Computed values

compound & symmetry & case & measured & method & remark & result \\
\hline
CdZnSn2N4 & I-4 & - & - & r2SCAN+rVV10 & - & rigidity modulus 57 GPa; modulus of elasticity in tension 151 GPa \\
BaPbTe2 & P41212 & - & - & r2SCAN+rVV10 & - & E_f -1.27 eV/atom \\
Mo2MnSi2 (201) surface & P4/mbm & slab: large & - & r²SCAN & - & adsorption energy E_ads of C at the r2SCAN level 2.13 eV; adsorption energy E_ads of O at the r2SCAN level -0.82 eV; difference in adsorption energies (C minus O) at the r²SCAN level 2.95 eV \\
Sb4B3N3 & P321 & - & - & r²SCAN & - & atomic volume 22.5 Å³/atom \\
Zn3TeO4F4 & P2/c & - & - & r2SCAN+rVV10 & - & E_f -1.97 eV/atom \\
Rh2Hf3O9 & C2/c & - & - & HSE06 & - & computed min. direct gap 2.72 eV \\
BaCa3Cu4N4 & P-42m & - & - & r²SCAN & - & net spin moment 0.00 μB per atom \\
NiSc2TiO6 & R3 & - & - & r2SCAN+U & the magnetic order is undecided & max. atomic moment 1.70 Bohr magnetons; saturation magnetic polarisation J_s 0.21 T; ferromagnetic stabilization energy relative to the lowest competing magnetic order 0.0 meV per magnetic atom \\
PbSn3Te4 & Pm-3m & - & - & r2SCAN+rVV10 & - & atomic volume 32.4 Å³/atom \\
IrSi23O47F & Amm2 & - & - & r2SCAN0 & - & net spin moment 0.00 μB per atom \\
BaCo2Si2 & I4/mmm & - & - & r²SCAN & - & computed band-gap energy 0.00 eV \\
Ag4GaTa3O12 (3-1-21) surface & R-3 & - & - & r²SCAN & - & specific surface energy 1.04 J/m² \\
Rb7SrCe3GdS12 & P2 & - & - & r2SCAN+rVV10 & - & density 3.88 g cm⁻³; decomposition energy (negative if stable) 8 meV atom⁻¹; atomization energy per atom 4.50 eV/atom \\
Rh2TiTe6 & P-31m & - & - & r2SCAN+D4 & - & net spin moment 0.00 μB per atom \\
TlO(OH) & Pmn21 & - & - & r2SCAN+rVV10 & - & incompressibility 111 GPa \\
MgNi8Zn11Ge4 & P1 & - & - & HSE06 & - & computed band-gap energy 0.00 eV \\
Rb2InGaTe4 & I-42m & - & - & HSE06 & - & computed min. direct gap 2.00 eV; computed E_g (with SOC) 1.41 eV \\
Ag3Au8 & C2/m & - & - & r²SCAN & - & E_f -0.06 eV/atom \\
MoTeSe & P-3m1 & - & - & rev-vdW-DF2 & - & atomic volume 22.9 Å³/atom \\
Fe9O10 & P-1 & - & - & r2SCAN+U & - & rigidity modulus 65 GPa; modulus of elasticity in tension 172 GPa \\
gamma-Ir2Zn11 & - & - & - & r²SCAN & - & incompressibility 124 GPa \\
Sc5Ir2O12 (11-2) surface & C2/m & - & - & r²SCAN & - & adsorption energy of intact CH4 (r²SCAN) -0.26 eV \\
Ba4Al5SiAsO12 & I-4 & N on O's site & - & r2SCAN, against HSE06's band edges & - & dopant acceptor level above the VBM 0.72 eV; ionization energy of the deepest defect level, measured from the nearer band edge 0.72 eV \\
zinc-blende CdSe & F-43m & - & CdSe (F-43m): Young's modulus 53 GPa (film, on GaSb (211)B substrate, nanoindentation); CdSe (P63mc): shear modulus 15.3 GPa & r2SCAN+rVV10 & - & rigidity modulus 14 GPa; modulus of elasticity in tension 40 GPa \\
Sr32PbGe7N32 & C2 & - & - & r2SCANh & - & computed E_g (with SOC) 1.89 eV; density 4.99 g cm⁻³; decomposition energy (negative if stable) 56 meV atom⁻¹ \\
GaTaF6 & P1 & - & - & r²SCAN & - & incompressibility 11 GPa \\
In3Se3S (0001) surface & P-3m1 & - & - & r2SCAN+rVV10 & - & specific surface energy 0.15 J/m² \\
Pd2CuHg2 & Cmmm & - & - & r²SCAN & - & net spin moment 0.00 μB per atom \\
Ga38As33 (0001) surface & P31m & - & - & r2SCAN+rVV10 & - & specific surface energy 1.00 J/m² \\
NaBC7 & Pm & - & - & r²SCAN & - & E_f -0.08 eV/atom \\
ZrSnSe3 & R-3 & - & - & rev-vdW-DF2 & - & net spin moment 0.00 μB per atom \\
Sc8C3O5 & P4_132 & - & - & r²SCAN & - & density 4.23 g cm⁻³; decomposition energy (negative if stable) 4 meV atom⁻¹; atomization energy per atom 6.79 eV/atom; DOS(E_F) 0.19 per eV per atom \\